Calculated properties

bcc Ta, silver at a substitutional site; r²SCAN (remark: the same calculation in PBEsol missed its lab check); elastic dipole P, with Pij = P δij (positive for expansion of the host) -1.5 eV
Si2Ti [Fddd], free-standing [100] nanowire (d = 0.58 nm), axes chosen so that a < b < c, 9-atom Ti3Si6 repeat unit, axial transport at 300 K; r²SCAN (remark: not checked against measurements; partly reconstructed from the ideal cut; magnetic here, unlike the bulk, perhaps spuriously; gapped, so only thermal carriers conduct and the value is very unsure; a lower magnetic state may have been missed); ballistic conductance Gb 0.0074 G₀; Sharvin conductance per unit cross section GSh/A 0.0022 ×10¹⁵ S/m²; conductance per unit cross section relative to bulk in the ballistic limit 0.0033; conductivity ratio σ/σ_bulk assuming equal, constant relaxation times 0.0011
beta-Si3N4 (0001) (clean surface), Si atom (in SiH3; bonded to 3 H, and to N of the surface) of reacted SiH4 (split into SiH3 (on N and Si) and H (on Si)), adsorbed at a surface density of 0.67 × 10¹⁴ per cm²; r²SCAN+rVV10 (remark: the surface is metastable, as it has a lower form; other products may be lower); shortest Si–H bond length 1.47 Å; longest Si–H bond 1.59 Å; Si–N(surf) bond length 1.70 Å; z coordinate relative to the highest non-hydrogen atom of the slab without adsorbate 1.2 Å
one added water molecule (whole or as two hydroxyls) in amorphous In-Zn oxide (In:Zn = 5:1), at a site beside a void where it rests at charge 0 as two hydroxyls, with O bonded to In at 2.14 Å, In at 2.16 Å, and O bonded to In at 2.29 Å, In at 2.29 Å, In at 2.34 Å, Fermi level at the conduction band minimum, against water vapour; HSE (remark: a learned potential made the glass; not checked against measurements, and a related check on crystals missed; without dispersion; one site in one model; includes a lasting rearrangement of the glass); E_f (q = 0) -0.91 eV
diamond-cubic Ge [Fd-3m], interstitial O next to interstitial O, at the measured lattice, charge 0, Cs symmetry, local vibrational mode: the 3rd highest of 4, shared by the defect's O and O; r²SCAN; Δω_harm (¹⁶O → ¹⁸O at both defect O atoms) -23.0 1/cm
substitutional Cl at the O site in a-InGaZnO with In:Ga:Zn = 1:3:6, O site originally coordinated by four Zn atoms at 1.93, 1.98, 2.00 and 2.11 Å; HSE06 (relaxed in HSE06) (remark: a learned potential made the glass; not checked against measurements; one site in one model); energy of reaction of ½Cl2 with the oxygen vacancy of charge 0 to give a filled site of charge +1 (Fermi level at the bottom of the conduction band, negative if energetically favourable) -2.30 eV; energy of reaction of ½Cl2 with the oxygen vacancy of charge +2 to give a filled site of charge +1 (Fermi level at the bottom of the conduction band, negative if energetically favourable) -3.50 eV
free pair of neutral silicon and calcium atoms, lowest state identified, atoms colliding head-on, vs. initial relative kinetic energy; scalar-relativistic r²SCAN (remark: not checked against measurements); distance of closest approach at 1 eV 1.968 Å; distance of closest approach at 3 eV 1.780 Å; distance of closest approach at 10 eV 1.486 Å; distance of closest approach at 30 eV 1.223 Å; distance of closest approach at 100 eV 0.948 Å; distance of closest approach at 300 eV 0.665 Å
ligand-exchange pathway from WF6 + SiCl4 to WClF5 + SiCl3F in the gas phase; PBE0-D3(BJ)//ωB97X-D3(BJ) (remark: not checked against measurements); H(products) − H(reactants) at 298 K -11.8 kJ/mol